Calculated properties

1. δ-Al3Ni2, (11-20) surface plane, thickness t = 4.0 Å: hybrid DFT (HSE06) computed bandgap energy 0.00 eV
2. Zn15In (space group P-6m2): DFT (PBEsol) density of states within about 0.4 eV of the Fermi energy 0.218 states/eV per atom